Calculated properties

RbSb$_2$ [C2/m]
functional: DFT-HSE06
calculated E$_g$^dir: 1.259 eV

Cu$_2$GeSe$_3$ [P31m], neutral $\mathrm{V_{Cu}}$ (site 2 of 2), supercell size: 36 atoms
functional: DFT-HSE06
density of states within about 0.4 eV of the Fermi energy: 0.222 states/eV per atom

CaRuBN [P4/nmm], (100) surface, 7.1 Å film
functional: HSEsol
electron work function: 3.56 eV

Hf$_4$ZrS$_{10}$ [P$\bar{3}$m1], $\mathrm{In_{Hf}}$ (site 2 of 2), substitution level 1/12
functional: r2SCAN+D3(BJ)
substitution energy E$_{sub}$: 4.88 eV